DFT results

When a Ti<sub>2</sub>WAl(110) slab [P4/mmm, #123] (9.1 Å thick layer) is calculated with r2SCAN+rVV10, the computed E<sub>gap</sub> is 0.00 eV.

We ran SevenNet-l3i5 (machine-learned potential) on MgB2GeO6 [R-3] and found that its G<sub>Hill</sub> is 91.06 GPa, its E<sub>Hill</sub> is 226.6 GPa, its elastic tensor component C<sub>11</sub> is 367.6 GPa, its elastic tensor component C<sub>12</sub> is 104.2 GPa, its elastic tensor component C<sub>13</sub> is 62.64 GPa and its elastic tensor component C<sub>33</sub> is 202.9 GPa.

We ran PBEsol on LaY3LuP5 [Cm] and found that its density of states N(E) averaged over approximately E<sub>F</sub> ± 0.4 eV is 0.142 states/eV per atom.

When substitutional silver on the rhodium site (Ag<sub>Rh</sub>) in ScRh<sub>2</sub>Ni [P4/mmm, #123] (substituted fraction x = 1/16) is calculated with PET-OMat-S (machine-learned potential), the ΔE<sub>sub</sub> is 0.68 eV.